First-principles data

With PBE, we obtain for Ga2AlP3 (No. 119) (P = 8 GPa) an atomic volume of 19.2 A^3/atom.